According to BEEF-vdW, a neutral Rh vacancy in Zr2RhNiCu2In2 (P-4m2) (32-atom cell, from the pure elements) (remark: doubtful: it includes the strain energy of another functional's geometry) has an E$_{form}$ of 1.50 eV.

According to r2SCAN, Sb at the Cu position (6-fold site) in eta-carbide-type Cu$_3$Ti$_3$O (sublattice concentration 1/12) has a cell parameter a of 11.27 Å, an average distance from the dopant site to its 6 nearest neighbors of 2.549 Å and a lattice volume change on a per-atom basis of 2.733 %.

According to optB88-vdW, Bi at the Y position in HfY$_2$N$_3$ (I4/mmm, #139) (sublattice concentration 1/10) has a mean density of states in a window of roughly ±0.4 eV centred on E$_F$ of 0.182 states/eV per atom.

As measured, In0.2Ga0.8N (alloy, P63mc) has a band gap of 2.4 eV (film, 298 K, n-type, corrected for Fermi energy using interpolated electron mass, resonant Raman scattering). According to RS-DDH, ordered In$_{0.2}$Ga$_{0.8}$N (Imm2, #44) has a calculated largest eigenvalue gap in the neighborhood of the Fermi level of 2.280 eV and a calculated electronic gap between occupied and empty levels of 2.280 eV.

At the r2SCAN level, a neutral Ca-on-Sb antisite (5-fold site) in Pd$_4$MgCa$_2$Sb$_3$ (P-4m2, #115) (cell size N$_{atoms}$ = 30) shows a mean density of states in a window of roughly ±0.4 eV centred on E$_F$ of 0.384 states/eV per atom.

At the PBEsol+DMFT level, a neutral He interstitial in RuTlTeO6 (P312) (27-atom cell) shows a long-time d-shell moment in the paramagnet (maximum over sites) of 0.888 μB and a max. instantaneous d moment of 1.673 μB.

At the r2SCAN level, the (11-20) facet of V$_2$S$_3$ (R-3c, #167) (film thickness 8.4 Å) (remark: doubtful: the cells may be in different spin or electronic states, so their differences needn't come from the stated change) shows a mean density of states in a window of roughly ±0.2 eV centred on E$_F$ of 0.351 states/eV per atom.

According to PBEsol+D3(BJ), K2CdGeSe4 (I-42m) (remark: doubtful) has a directional harmonic mean hole mass ⟨1/m$_h$*⟩⁻¹ of 0.915 m0.